{"formula": "tetragonal NiPd₃Cu₂", "sg": "P4/mmm", "xc": "r²SCAN", "average volume per atom [Å^3/atom]": 13.1}